First-principles data

With r2SCAN+rVV10, we obtain for a neutral nickel vacancy defect (Vac_Ni) (11-fold site) in Ni8InSn2 [Immm, No. 71] (supercell of 33 atoms) a near-Fermi-level density of states (DOS, window half-width ≈ 0.4 eV) of 0.879 states/eV per atom.
With PBEsol, we obtain for Pb6S2SeTe3 [C2/m, No. 12] (remark: doubtful) an electron effective mass of 0.12 mₑ.
Calculations on zinc-site rhodium (Rh_Zn) in wurtzite-derived ZnSiN2 (substitution level 1/8) with GW (G0W0@r2SCAN) yield a calculated largest energy gap near the Fermi level of 2.183 eV and a calculated HOMO-LUMO gap of 2.183 eV.
With HISS, we obtain for ScAu2Zn [Fm-3m, No. 225] a calculated band-gap energy of 0.00 eV.
With HSE06, we obtain for a neutral zinc-on-bismuth antisite (Zn_Bi) in Sc6ZnBi2 [P-62m, No. 189] (pure-element reservoirs, 27-atom supercell) (remark: doubtful: it includes the strain energy of another functional's geometry) a formation energy E_f of 1.84 eV.
With CAM-B3LYP, we obtain for CuAuAl2Se4 [I-4, No. 82] an atomic volume of 23.3 Å³ per atom.
Calculations on the Ni2SnSb(001) surface [Pmmn, No. 59] (slab thickness = 13.5 Å) with r2SCAN (remark: doubtful) yield a work function φ of 4.48 eV.
Calculations on silicon-site tungsten (W_Si) in thortveitite-type In2Si2O7 (substitution level 1/6) with mTASK yield a total spin magnetic moment of the cell of 2 μB and a maximum site-projected spin moment of 1.529 μB.
With HSE06, we obtain for the (001) surface of Ti2AlO5 [Cmcm] (9.7 Å film) (remark: doubtful) a calculated band-gap energy of 0.33 eV.
With MEAM (force field), we obtain for the (010) surface of CoNi2 [C2/c] (11.0 Å film) a surface energy γ of 2.03 J/m².
Calculations on Cu2GaAsSe4 [I-42m, No. 121] with PET-OMat-S (machine-learned potential) yield a minimum optical phonon frequency ω_min at the Γ point (imaginary modes negative) of 51.34 1/cm.
Calculations on the CsLaTe2(11-20) surface [R3m, No. 160] (slab thickness = 9.3 Å) with HSE06 yield an electron affinity χ of 2.25 eV.